Calculations on wz-ZnO with Y and compensating vacancies on 12.5% and 6.25% of the cation lattice sites, respectively (stress-free, Zn39Y6O48 SQS supercell, one configuration) with HSE (remark: not checked against measurements) yield an electromechanical coupling factor kt² of 10.5 %.

Calculations on wurtzite GaN with Ca on 4.17% of the cation sites and Sn on 4.17% of the cation sites (stress-free, one quasi-random Ga44Ca2Sn2N48 cell) with r²SCAN+rVV10 (remark: not checked against measurements) yield an electromechanical coupling factor kt² of 2.2 %.

With LDA, we obtain for wurtzite ZnS with Cd on 33.3% of the cation sites (stress-free, one quasi-random Zn32Cd16S48 cell) (remark: not checked against measurements) an electromechanical coupling factor kt² of 0.8 %.

With LDA, we obtain for wz-ZnO with Al and compensating vacancies on 4.17% and 2.08% of the cation lattice sites, respectively (stress-free, Zn45Al2O48 SQS supercell, one configuration) (remark: not checked against measurements) an electromechanical coupling factor kt² of 8.5 %.